First-principles data

crystal  symmetry  case  method  remark  surface energy [J/m2]
Pt$_3$Ge$_2$(111)  Cmcm  -  PBEsol  -  1.31
Mg3MoN4  Pmn21  (120) surface  r²SCAN+rVV10  -  1.49
Sb$_2$Te$_2$S(0001)  R$\bar{3}$m  -  r²SCAN+rVV10  -  0.16
NaRbTe$_5$(010)  Cm  -  r²SCAN  -  0.19
InTiPd$_2$(331)  Fm$\bar{3}$m  -  r²SCAN  -  1.53
Sm3Cu4Sn4  Immm  (011) surface  r²SCAN  -  1.00
PbMg24Zn4Ni3O32  I4/mmm  (100) surface  r²SCAN+U  -  0.87
Cu$_{15}$Ni(20$\bar{2}$1)  P$\bar{6}$m2  no spin  r²SCAN  -  1.73
K3InSb2  Ibam  (121) surface  r²SCAN+rVV10  -  0.32
V$_8$MnCa$_7$O$_{16}$(10$\bar{1}$)  C2  -  r²SCAN  -  1.75
niobium monoarsenide(21$\bar{3}$1)  P$\bar{6}$m2  -  r²SCAN  -  1.80
Nb$_4$SiTe$_4$(010)  Pbam  -  r²SCAN+rVV10  -  0.15
Sc4BiS2  Cmcm  (110) surface  r²SCAN+rVV10  -  1.14
MoCu$_2$Br$_6$(101)  C2/m  -  r²SCAN+rVV10  -  0.25
V$_2$In$_2$O$_7$(110)  C2/m  -  r²SCAN  -  0.90
MoZrO$_4$(110)  P2/c  -  r²SCAN+U+rVV10  -  1.48
Sn$_7$Pb(221)  P$\bar{4}$3m  -  r²SCAN  -  0.64
OsTiGe(121)  Ima2  -  r²SCAN  -  2.12
Ga$_2$Mo(151)  Cmcm  -  r²SCAN  -  1.90
ordered Sr$_4$In$_{0.5}$Al$_{5.5}$O$_{12}$Se(101)  P$\bar{4}$  -  r²SCAN  may be polar  1.17
GaBe$_2$Hf$_2$(210)  P4/mbm  -  r²SCAN  -  2.26
FeNi$_2$O$_4$(310)  Fd$\bar{3}$m  -  r²SCAN  -  1.45
Ti$_2$Hf(30$\bar{3}$1)  P6/mmm  -  r²SCAN  -  2.16
SnZnSbP(110)  Cc  -  r²SCAN  may be polar  0.62